Computed values

Q: What does HSE06 on r²SCAN+rVV10 geometries give for the 180° domain wall on (010) in polar orthorhombic (Pca21) ZrO2 (with the tetragonal pattern reversed and the polar layers shifted by half a cell, strained across the polar axis by -1.5% along a and 0% along b) (remark: not checked against measurements)?
A: The domain-wall energy is 208.2 mJ/m² and the E$_{b}$ for whole-wall migration by one step, oxygen staying within its cation tetrahedron is 311.3 mJ/m².

Q: What does DFT (PBEsol) give for the 180° domain wall on (010) in polar orthorhombic (Pca21) HfO$_{2}$ (with the tetragonal pattern reversed and the polar layers in register, which is locally Pbca, strained across the polar axis by +3% along a and 0% along b) (remark: not checked against measurements)?
A: The domain-wall energy is 7.4 mJ/m², the E$_{b}$ for whole-wall migration by one step, oxygen staying within its cation tetrahedron is 700.9 mJ/m² and the polarization discontinuity across the wall, O retained in its cation tetrahedron is 95.0 μC cm⁻².

Task: estimate the LDA on r²SCAN+rVV10 geometries result for the 180° domain wall on (010) in polar orthorhombic (Pca21) Hf$_{0.5}$Zr$_{0.5}$O$_{2}$ (with the tetragonal pattern reversed and the polar layers in register, which is locally Pbca, cations ordered in planes that alternate along c, at -3% biaxial strain across the polar axis) (remark: not checked against measurements).
Answer: domain-wall energy -85 mJ/m² and E$_{b}$ for moving the whole wall by one step via oxygen crossing the cation plane 183.4 mJ/m²

Q: What does DFT (PBEsol) give for w-GaN with a 180° domain wall on (21$\bar{3}$0) (IDB* model, kink interval 2½ cells, step mechanism: kink motion, biaxial strain (in the plane perpendicular to the polarization axis): +3%) (remark: not checked against measurements)?
A: The domain-wall energy is 300.2 mJ/m², the domain-wall migration barrier per unit area is 160.6 mJ/m² and the polarization change from one side of the DW to the other is 246.4 μC cm⁻².

Task: estimate the LDA on r²SCAN+rVV10 geometries result for w-InN with a 180° domain wall on (11$\bar{2}$0) (inversion domain wall, armchair type) (remark: not checked against measurements; one structure has almost no gap).
Answer: domain-wall energy 263.4 mJ/m² and domain-wall migration barrier per unit area 215.5 mJ/m²